Calculated properties

PBEsol predicts that the Ag-decorated Σ7(321)/[-111] STGB in fcc-Ir (1.21 solute atoms per nm²) (remark: the same calculation in r2SCAN missed its lab check) has a segregation energy from its most stable site in bulk Ir (negative if bound) (most stable site) of -0.40 eV.